First-principles data

Crystal	Space group	System	Functional	Result
SrMgHf2O6	R3	-	PBE0	average volume per atom 12.8 Å3/atom
Li3Cr2Os3O12	R3	-	DFT (r2SCAN)	D_calc 7.54 g/cm3; ΔE vs. competing phases 13 meV atom⁻¹; cohesive energy 5.24 eV atom⁻¹
HgBF4	P3m1	-	DFT (r2SCAN)	D_calc 5.85 g/cm3; cohesive energy 4.19 eV atom⁻¹
Li2Mg3Te4	I-42m	no spin	r2SCAN+rVV10	formation energy -0.99 eV atom⁻¹
Fe3CoB2	Fmm2	-	DFT (r2SCAN)	modulus of rigidity 142 GPa; E-modulus 358 GPa
MgZrIn3	P4/mmm	-	DFT (r2SCAN)	formation energy -0.27 eV atom⁻¹
LiAuI4	P21/c	-	optB86b-vdW	D_calc 5.69 g/cm3; ΔE vs. competing phases 35 meV atom⁻¹
Ca2Pt9B6	R-3m	-	DFT (r2SCAN)	D_calc 12.37 g/cm3; cohesive energy 5.91 eV atom⁻¹; Fermi-level density of states 0.22 per eV per atom